NiTaAs (space group Pnma), neutral vacancy on the Ni sublattice, Ni-rich limit by r2SCAN meta-GGA → formation energy 0.17 eV
IrRu3O8 (space group Immm), neutral vacancy on the Ru sublattice, 4f site (0.25, 0.5, 0), under Ru-rich conditions by r2SCAN meta-GGA → formation energy 4.26 eV
Fe3MnB4 (space group Pm), neutral vacancy on the B sublattice, 1a site (0.77, 0, 0.64), B-rich conditions by r2SCAN meta-GGA → formation energy 0.82 eV
C54 TiGe2, neutral vacancy on the Ti sublattice, Ti-rich limit by r2SCAN meta-GGA → formation energy 3.22 eV
Sr2P2S6 (space group P21/c), neutral S vacancy, site 4e at 0.36 0.5 0.26, S-rich by r2SCAN meta-GGA → formation energy 1.47 eV
TlAu3Mg2La3 (space group Amm2), neutral vacancy on the Au sublattice, 2a site (0, 0, 0.61), Au-rich conditions by r2SCAN meta-GGA → formation energy 2.05 eV
Cu2UO10P2 (space group C2/m), neutral vacancy on the O sublattice, Wyckoff position 4i (0.09, 0, 0.84), O-rich limit by r2SCAN meta-GGA → formation energy 3.11 eV
Al3Zr2 (space group Fdd2), neutral vacancy on the Al sublattice, 16b site (0.07, 0.12, 0.51), under Al-rich conditions by r2SCAN meta-GGA → formation energy 2.60 eV
NiZr4P (space group P4/mcc), neutral vacancy on the P sublattice, P-rich limit by r2SCAN meta-GGA → formation energy 3.39 eV
KI2F12H (space group I4/mcm), neutral vacancy on the F sublattice, Wyckoff position 8h (0.29, 0.79, 0), in the F-rich limit by r2SCAN meta-GGA → formation energy 3.36 eV
In2CoZr6 (space group P-62m), neutral vacancy on the Co sublattice, Co-rich limit by r2SCAN meta-GGA → formation energy 1.64 eV
CuHfGe (space group I4/mmm), neutral vacancy on the Hf sublattice, Hf-rich limit by r2SCAN meta-GGA → formation energy 3.68 eV
IrLu6O12 (space group R-3), neutral vacancy on the O sublattice, 18f site at (0.03, 0.22, 0.4), O-rich conditions by r2SCAN meta-GGA → formation energy 2.46 eV
MgSnP2 (space group I-42d), neutral Sn vacancy, Sn-rich by r2SCAN meta-GGA (remark: ends as P on Sn's site beside a vacancy of P) → formation energy 2.24 eV
ErPt2Si2 (space group P4/nmm), neutral Er vacancy, Er-rich by r2SCAN meta-GGA → formation energy 4.27 eV
NiO (space group Fm-3m), neutral vacancy on the O sublattice, O-rich limit by r2SCAN+U → formation energy 4.64 eV
h-BN (space group P6_3/mmc), neutral vacancy on the B sublattice, B-rich limit by r2SCAN+rVV10 → formation energy 10.13 eV
Al3Sc2Y3O12 garnet, neutral vacancy on the Y sublattice, Y-rich limit by r2SCAN meta-GGA → formation energy 15.16 eV
double perovskite AuAgCs2Cl6 (space group I4/mmm), neutral vacancy on the Cl sublattice, Wyckoff position 8h (0.27, 0.27, 0), in the Cl-rich limit by r2SCAN+rVV10 → formation energy 1.92 eV
Cs4ICl3 (space group Cmmm), neutral vacancy on the I sublattice, I-rich limit by r2SCAN+rVV10 → formation energy 3.62 eV
ZnMg3O4 (space group Cm), neutral vacancy on the Zn sublattice, Zn-rich limit by r2SCAN meta-GGA → formation energy 6.77 eV
Cd7HgTe8 (space group F-43m), neutral vacancy on the Te sublattice, lattice site 16e, (x, y, z) = (0.87, 0.87, 0.87), at the Te-rich chemical potential by r2SCAN+rVV10 (remark: ends as Hg on Te's site beside a vacancy of Hg) → formation energy 2.17 eV
Ga7Pd3 (space group Im-3m), neutral vacancy on the Ga sublattice, lattice site 12d, (x, y, z) = (0.25, 0, 0.5), μ_Ga at the Ga-rich limit by r2SCAN meta-GGA → formation energy 1.28 eV
Sc3In (space group Pm-3m), neutral In vacancy, In-rich by r2SCAN meta-GGA → formation energy 3.72 eV